Within DFT (r2SCAN), a Na(Ca) center in monoclinic CaFeO2Cl in C2/m (on 1 of 6 sublattice sites) (remark: not the ground state) is found to have a lattice parameter a of 9.996 Å, a b-axis lattice constant of 3.818 Å, a unit-cell parameter c of 8.703 Å, a ⟨d⟩ from the doped site to its 3 NNs of 2.407 Å and a per-atom volume change ΔV/V0 of -1.175 %.
Within DFT (r2SCAN), La6CO5 in C2/m is found to have a lattice parameter a of 6.379 Å, a b-axis lattice constant of 11.06 Å, a unit-cell parameter c of 6.394 Å, a D_calc of 7.231 g cm⁻³, a mean nearest-neighbor separation of 2.583 Å and a conventional unit cell angle β of 109.6 deg.
Within DFT (r2SCAN), a Pd(Pt) center in tetragonal CaPtGa6 in P4/mmm (on 1 of 4 sublattice sites) is found to have a lattice parameter a of 4.288 Å, a unit-cell parameter c of 8.181 Å, a ⟨d⟩ from the doped site to its 8 NNs of 2.562 Å and a per-atom volume change ΔV/V0 of -0.070 %.
trigonal CaGe2 in P-3m1 was studied in DFT (r2SCAN), where its lattice parameter a equals 3.985 Å and its unit-cell parameter c equals 20.64 Å.
Within DFT (PBEsol), tetragonal VCrPd14 in P4/mmm (remark: doubtful) is found to have a lattice parameter a of 5.446 Å and a unit-cell parameter c of 7.714 Å.
RbH2SeI in Pmma was studied in hybrid DFT (HSE06), where its lattice parameter a equals 10.25 Å, its b-axis lattice constant equals 5.197 Å and its unit-cell parameter c equals 6.666 Å.
Within DFT (r2SCAN), Sr2NiGe2 in C2/m is found to have a lattice parameter a of 11.72 Å, a b-axis lattice constant of 4.340 Å and a unit-cell parameter c of 10.82 Å.
tetragonal Ti2PdIn in P4/mmm was studied in DFT (r2SCAN), where its lattice parameter a equals 3.982 Å and its unit-cell parameter c equals 4.283 Å.